{"compound": "Mo2ScO6", "space_group": "P2_1, no. 4", "method": "r2SCAN+U", "closest Mo–O contact distance [Å]": 1.88, "closest Sc–O contact distance [Å]": 2.06}